First-principles data

Al2Os (space group I4/mmm, tetragonal), (001) plane strained biaxially by +0.8% / HSE06+D3(BJ)+SOC (remark: doubtful: the step to a band edge, which was taken from another method's bands, may not hold here) / calculated band gap 1.1 eV
InGa2AlO6 (space group Cm) / DFT-PBEsol / calculated band gap 1.9 eV
Pb4SnS3Te2 (space group I4mm), -2% uniaxial strain along [110] / DFT-r2SCAN / calculated band gap 0.2 eV
SiC (space group P3m1), +3% uniaxial strain along [0001] / DFT-PBEsol / calculated band gap 1.5 eV [measured: unstrained SiC (α, P63mc): band gap = 3.03 eV]
BN (space group F-43m, cubic) / GW (G₀W₀@PBE) / calculated band gap 6.0 eV [measured: band gap = 6.4 eV (zincblende, 300 K, indirect)]
As2SeS2, sheet, -2% biaxial strain in its plane / DFT-HSE06 / calculated band gap 2.8 eV
ordered Na0.5Li0.5C (space group Imm2, orthorhombic) / B3LYP / calculated band gap 5.3 eV
ordered Sn0.0625Ge0.0625Si0.875 (space group P-42m, tetragonal), (001) plane strained biaxially by -1.6% / DFT (LDA) (remark: doubtful: the gap is so narrow that the bands may be crossed or inverted) / calculated band gap 0.1 eV
GaB3P4 (space group Amm2, orthorhombic), atomic ordering with Imm2 symmetry / GFN1-xTB (tight binding) / calculated band gap 0.0 eV
Sn2Cu2AuAg3 (space group Amm2, orthorhombic), at 15 GPa / DFT-PBE / calculated band gap 0.0 eV
Y2MnSe4 (space group P3m1), at 1.5 GPa / DFT-PBEsol / calculated band gap 0.2 eV
lonsdaleite (C) (space group P63/mmc, hexagonal) / PBE0@PBE / calculated band gap 5.1 eV [measured: C (phase not stated): band gap = 5.4 eV]
TeSe2 (space group P43212, tetragonal), +2% biaxial strain parallel to (110), zero out-of-plane strain / HSE03 (remark: doubtful: the step to a band edge, which was taken from another method's bands, may not hold here) / calculated band gap 1.1 eV
SrAl2HfO6 (space group R32), at 12 GPa / HSE06@PBE / calculated band gap 5.9 eV
MgZnSe2 (space group P3m1), +2.4% biaxial strain in the (0001) plane / DFT-HSE06 / calculated band gap 2.4 eV
ordered Ta0.5Nb0.5WMo (space group Amm2, orthorhombic), (100) plane strained biaxially by +1.6% / DFT (LDA) / calculated band gap 0.0 eV